Ta3W2Ti (space group P4/mmm, No. 123)
functional: hybrid DFT (HSE06)
calculated band gap: 0.00 eV

HfPt3S6Se2 (space group P3m1, No. 156)
functional: HSE06+D3(BJ)
calculated band gap: 0.30 eV

LaRhGe (space group P-6m2, No. 187)
functional: hybrid DFT (HSE06)
calculated band gap: 0.00 eV

GdGaO3 (space group R3c, No. 161)
functional: r2SCANh
calculated band gap: 5.66 eV